| Formula | Functional | Remark | Result |
|---|---|---|---|
| YCuS₂(100) on an InGaN₂(010) [wurtzite (10-10)] substrate | r²SCAN+rVV10 | - | work of separation W_sep 1.41 J/m²; shortest nearest-neighbor distance across the interface 2.28 Å; interface dipole (ID) 1.13 eV |
| P21/m MoTe2(001) on R-3m CuRhO2(10-14) | r²SCAN+rVV10 | this method failed a lab check: work of separation | work of separation W_sep 0.49 J/m² |
| Ti(0001) on KCl(110) (rock salt structure) | r²SCAN+rVV10 | this method failed a lab check: a work of adhesion's change between two substrates | work of separation W_sep 0.75 J/m²; Wad (capped at 2γ_metal) 0.75 J/m²; contact angle 133 ° |
| P42/n Hf3Ge(100) on P42/nmc HfO2(100) | r²SCAN+rVV10 | this method failed a lab check: work of separation | work of separation W_sep 2.41 J/m² |
| Pt(001) on BeAl2O4(100) (olivine structure) | r²SCAN+rVV10 | this method failed a lab check: a work of adhesion's change between two substrates | work of separation W_sep 1.83 J/m²; Wad (capped at 2γ_metal) 1.83 J/m²; contact angle 106 ° |
| cubic La₂O₃(110) on an InP(110) substrate | r²SCAN+rVV10 | - | work of separation W_sep 1.30 J/m²; shortest nearest-neighbor distance across the interface 2.12 Å; interface dipole (ID) -2.67 eV |
| I4/mmm In(001) on Pmn21 Cu2CdSiSe4(010) | r²SCAN+rVV10 | this method failed a lab check: work of separation | work of separation W_sep 0.44 J/m² |
| BeTe(110) on a CuGaSe₂(110) substrate, coincidence cell 3 | r²SCAN+rVV10 | - | ideal work of separation 0.10 J/m²; distance between the closest film and substrate atoms 2.23 Å; interfacial dipole step Δ_dip -0.20 eV |
| MoP(0001) on a V₆C₅(0001) substrate | r²SCAN+rVV10 | - | work of separation W_sep 5.92 J/m²; shortest nearest-neighbor distance across the interface 2.08 Å; Φ(MoP) − Φ(V₆C₅) -1.33 eV |
| Ba(110) on Ta-ended Ta2N(10−11) (ε-Fe2N structure) | r²SCAN+rVV10 | - | work of separation W_sep 2.25 J/m²; Wad (capped at 2γ_metal) 0.80 J/m²; contact angle 0 °; interface distance d_int 1.95 Å |
| Ti₃Al(10-10) on a BaGeO₃(001) substrate | r²SCAN+rVV10 | this method failed a lab check: work of separation | work of separation W_sep 1.90 J/m² |
| YRh₂(110) on a CdTe(110) substrate | r²SCAN+rVV10 | this method failed a lab check: work of separation | work of separation W_sep 1.84 J/m² |